1. Q³ α-cristobalite SiO$_2$(101) surface (4.9 SiOH nm⁻²), band of the O-H stretch of weakly hydrogen-bonded OH bonded to Si (the higher in wavenumber of 2 such; one mode per cell) at the reacting site before the step O-Hf(C5H5)2Cl* + H2O → O-Hf(C5H5)2(OH)* + HCl (earlier: HfCp2Cl2 binds at O-H and loses Cl as HCl), cell area 1.6 nm²: r2SCAN+rVV10 (remark: such values missed their lab check in r2SCAN+rVV10; rough for a hydrogen-bonded group) anharmonic wavenumber (Morse estimate) 3524 cm-1
2. hydroxylated monoclinic HfO$_2$(001) (bridging OH density 7.6 nm⁻²), band of the O-H stretch of hydrogen-bonded OH bonded to two Hf (the highest in wavenumber of 3 such; one mode per cell) at the reacting site before the step O-H* + (O)2HfCl2* → (O)3HfCl* + HCl (earlier: HfCl4 binds at O-H and loses Cl as HCl, then the grafted group loses Cl as HCl to another O-H; one surface proton had also moved), cell area 1.1 nm²: r2SCAN+rVV10 (remark: such values missed their lab check in r2SCAN+rVV10; rough for a hydrogen-bonded group) anharmonic wavenumber (Morse estimate) 3108 cm-1